{"compound": "Al2SiO5/GaN(0001) stack", "system": "Ga dangling bond (backed by three N) with added Cl (charge 0; 0.1 Å into the GaN from the interface at the Ga face (0001) of GaN; nearest its centre are Cl at 1.1 Å, Ga at 1.1 Å and N at 2.2 Å) in a stack", "method": "PBEsol on HSE06 geometries", "remark": "atoms' shifts narrowly missed their lab check; one small model of the interface; includes a wider rearrangement of the stack", "defect-induced Ga 2p BE shift in the initial-state approximation (one atom, 1.1 Å from the defect center) [eV]": 0.61, "defect-induced N 1s BE shift in the initial-state approximation (one atom, 2.2 Å from the defect center) [eV]": 0.11, "defect-induced N 1s BE shift in the initial-state approximation (one atom, 2.5 Å from the defect center) [eV]": 0.23, "defect-induced N 1s BE shift in the initial-state approximation (one atom, 2.6 Å from the defect center) [eV]": 0.32, "defect-induced Ga 2p BE shift in the initial-state approximation (one atom, 2.9 Å from the defect center) [eV]": -0.08, "defect-induced O 1s BE shift in the initial-state approximation (one atom, 3.1 Å from the defect center) [eV]": 0.45}
{"compound": "pseudomorphic Al0.25Ga0.75N on GaN(0001)", "system": "N vacancy (charge 0; spin moment 1 μB; 6.1 Å into the Al0.25Ga0.75N from the interface at the Ga face (0001) of GaN; nearest its centre are Ga at 1.9 Å, Ga at 1.9 Å and Ga at 1.9 Å) in a stack", "method": "PBEsol on HSE06 geometries", "remark": "atoms' shifts narrowly missed their lab check; one small model of the interface; the alloy is an ordered stand-in", "initial-state contribution to the defect-induced Ga 2p binding-energy shift ΔEB of an individual atom 1.9 Å from the defect center (algebraically lower of 2 distinct shifts at that distance) [eV]": 0.15, "initial-state ΔBE(Ga 2p) due to the defect (avg. of 2 atoms, higher ΔBE of 2 site types 1.9 Å from defect center) [eV]": 0.29, "defect-induced Al 2p BE shift in the initial-state approximation (one atom, 1.9 Å from the defect center) [eV]": 0.63, "defect-induced N 1s BE shift in the initial-state approximation (one atom, 3.0 Å from the defect center) [eV]": 0.26, "mean defect-induced initial-state ΔEB(N 1s) over 2 atoms 3.1 Å from the defect's centre (3rd highest of 3 groups there) [eV]": 0.03, "defect-induced initial-state N 1s core-level shift averaged over 2 atoms at 3.1 Å from the defect centre, 2nd highest of the 3 groups at that distance [eV]": 0.10}